First-principles data

We ran HSE06 hybrid DFT on YLuTa₂O₈ in No. 82 (remark: doubtful: the cell and its end members may not have kept one structure) and found that its mixing energy relative to LuTaO₄ and YTaO₄ in the I41/a structure is 0.564 meV atom⁻¹.